With HSE06, we obtain for a Ge_Ga substituent at a Ga dangling-bond site with three N back-bonds near the SiO2/polar-Al0.25Ga0.75N interfaces (in Al0.25Ga0.75N, 0.6 Å from the metal-polar Al0.25Ga0.75N(0001)/SiO2 interface (no. 1)) (remark: one site in one model; one charge is only metastable; includes a wider rearrangement of the stack; the carrier is trapped on other atoms nearby; this method missed its lab check) an ε(0/-1) − E_VBM, Al0.25Ga0.75N of 4.01 eV.